Computed values

formula  space group  case  theory  result
diamond-cubic Ge  -  (0 0 1)-oriented surface, 8.6 Å film with H-terminated surfaces  PET-OMat-S (machine-learned potential)  surface energy referenced to the bulk and molecular H2 0.475 J/m2
InTe  #194  nanosheet, number of layers: 2  DFT-LDA  E_vac − E_CBM 4.41 eV
TiTaC2  #166  (11-20)-oriented surface, 7.7 Å thin film  GGA-PBEsol  density of states N(E) averaged over approximately EF ± 0.2 eV 0.345 states/eV per atom
CdSnAs2  #166  (11-20)-oriented surface, 6.0 Å thin film  DFT-LDA  surface energy 0.80 J/m2